First-principles data

Q: What does RPBE give for titanium diffusing along a symmetric Σ3 (112)[1-10] tilt grain boundary in BCC tungsten (remark: the same calculation in r2SCAN missed its lab check)?
A: The segregation energy from the energetically most favorable site in bulk tungsten (negative if exothermic) is 0.14 eV.